Simulation summary

* CsLiTeBr5Cl in P1: PBEsol formation energy from the elements -1.15 eV atom⁻¹